DFT results

MgAu₅Ag₂ [#139]
functional: PBEsol
volume: 16.8 Å³/atom

Ba4SbTe2F [I4/mmm]
functional: r²SCAN
energy of formation: -2.08 eV/atom

beta-silver gallate, applied [001]–[010] shear of +5.4%
functional: HSEsol
onset of strong absorption (10 per μm): 3.518 eV
reflectance at 589 nm: 14.00 %
refractive index at 589 nm: 2.136
extinction coefficient at 589 nm: 0.316
refractive index at 193 nm: 1.995
extinction coefficient at 193 nm: 0.555

MgAg₂SnSe₄ [#121]
functional: PET-OMat-S (machine-learned potential)
energy of formation: -0.49 eV/atom

ZnIn₃AsSe₄ [#1], P1 ordering, 39% unlike pairs
functional: PBEsol
energy of formation: -0.46 eV/atom

BaCoNi3O8 [R-3m]
functional: r²SCAN
volume: 13.1 Å³/atom

C6H6N2O2Te [P-1], +2% biaxial strain in the (001) plane
functional: r²SCAN+D3(BJ)
hole mass (harmonic mean over directions): 2.326 m_e

Mn2B [I4/mcm], +3% biaxial strain in the (001) plane
functional: vdW-DF2
density of states within about 0.2 eV of the Fermi level: 0.984 states/eV per atom
energy relative to the unstrained cell: 23.73 meV/atom
mean in-plane stress, positive in tension: 13.72 GPa